At the r²SCAN and r²SCAN+rVV10 level, AgBaLaSe3 (Cmcm, #63) shows a static permittivity of 14.5.